When Au$_{2}$Mo$_{3}$ in I4/mmm (using the Nb$_{3}$Au$_{2}$ cell parameters) is calculated with PET-MAD-S 1.6 (machine-learned potential), the B$_{0}$ is 126 GPa.
When a free-standing 2D crystal of PbFBr is calculated with DFT (PBEsol), the valence band maximum below the vacuum level is 7.05 eV.